Calculated properties

Calculations on Bi3AsS3 (P21/m) with r²SCAN yield a cell volume per atom of 28 Å³ per atom.
Calculations on Hg$_2$Cd$_3$S$_4$Te (#160) ((10-10) plane strained biaxially by +2.25%) with Stillinger-Weber (force field) yield a cell volume per atom of 27 Å³ per atom.
With HSE06, we obtain for Y2Mn2Ga2B (C2/m) a cell volume per atom of 17 Å³ per atom.
Calculations on Pt5Cu3 (P4/mmm) with MACE-MPA-0 (machine-learned potential) yield a cell volume per atom of 14 Å³ per atom.